First-principles data

Within DFT (r2SCAN), MgV4Ru5 [P4/mmm] is found to have a shear modulus of 106 GPa, a Young's modulus of 273 GPa, a Poisson ratio of 0.29, a density of 8.89 g/cm³, a hydrostatic bulk modulus of 211 GPa and a universal anisotropy index of 0.03.

Within DFT (r2SCAN), MgIrCuZn [Pmmm] is found to have a shear modulus of 66.9 GPa, a Young's modulus of 175 GPa, a Poisson ratio of 0.30, a density of 10.4 g/cm³, a hydrostatic bulk modulus of 149 GPa and a universal anisotropy index of 1.2.